First-principles data

## P substituting for Si at the (103)[010] symmetric tilt grain boundary in C11b WSi2, one solute atom per 1.00 nm²
r²SCAN results
remark: not checked against measurements
E_seg,min (from a substitutional site in bulk WSi2, negative if bound): -0.18 eV